First-principles data

## AgAlTe2 [I-42d], +2.25% biaxial strain in the (001) plane
SCAN results
directionally averaged hole effective mass (harmonic mean): 0.292 mₑ

## Zn2HfGeO6 [R3, #146], under 4 GPa
rev-vdW-DF2 results
remark: doubtful
directionally averaged hole effective mass (harmonic mean): 3.091 mₑ

## γ-triphosphorus pentanitride [Imm2, #44], -1.2% biaxial strain parallel to (001)
PBEsol+D3(BJ) results
remark: doubtful
directionally averaged hole effective mass (harmonic mean): 1.094 mₑ

## GaAl2BAs4 [Cm, #8]
DFT-LDA results
directionally averaged hole effective mass (harmonic mean): 0.214 mₑ